DFT results

Task: estimate the HSE result for GaGd3O6 (space group Cmc21) (carriers: electrons) (remark: without spin-orbit coupling).
Answer: HSE06 electron effective mass along the lightest direction 0.46 m_e, largest principal electron effective mass (HSE06) 0.48 m_e, assured HSE06 electron DOS effective mass 0.45 m_e, n-type Fermi surface complexity factor Nv*K* from HSE06 1, assured Fermi surface complexity factor for electrons from HSE06 1 and minimum same-k energy spacing from the lowest conduction band to the next near the conduction band minimum in HSE06 0.96 eV

Task: estimate the r²SCAN+rVV10 result for SiTeY2 (space group R-3m).
Answer: shear modulus G 42 GPa and E 105 GPa

Q: What does r²SCAN give for Rh2PtSn4 (space group C2/m)?
A: The incompressibility is 128 GPa.

Q: What does the study of doping limits (r²SCAN+rVV10, against HSE06's band edges) give for C6N4 (space group P21/c)?
A: The n-type doping limit below the CBM is -1.26 eV, the E_pin(p-type) − E_VBM is 0.93 eV and the higher of the two doping limits, each measured into the gap from its band edge is 0.93 eV.

Q: What does the study of a defect (r²SCAN, against HSE06's band edges) give for interstitial Al in YSc3O6 (space group P21/m)?
A: The defect formation energy E_f (EF at midgap, most favorable chemical potentials) is -1.48 eV and the energy to form the interstitial from its elemental reservoir at a mid-gap Fermi level is -1.70 eV.

Q: What does r²SCAN give for Ce2O7Si2 (space group P21/c) (remark: the magnetic order is undecided)?
A: The net magnetization is 0.18 μ_B/atom.

Task: estimate the r²SCAN result for Hf12O32Sn3Ta (space group C2) (remark: the magnetic order is undecided).
Answer: net magnetization 0.02 μ_B/atom

Task: estimate the r²SCAN+rVV10 result for CdC4N2H4Cl2 (space group C2/m).
Answer: incompressibility 24 GPa

Task: estimate the r²SCAN result for YRhZn2 (space group Cmcm).
Answer: formation energy per atom -0.59 eV atom⁻¹

Q: What does the tool for HSE06 with many-body dispersion give for 4Ha-Se2Ta (scheme: MBD-FI, parts: layers)?
A: The exfoliation energy per unit area from dispersion-uncorrected HSE06 is -2.9 meV/Å^2.

Task: estimate the r²SCAN+rVV10 result for Ca2S4Si (space group Pnma).
Answer: shear modulus G 21 GPa and E 55 GPa

Task: estimate the DD-r²SCANH with spin-orbit coupling result for ZnAl2GeN4 (space group I-42m).
Answer: calculated electronic band gap 4.95 eV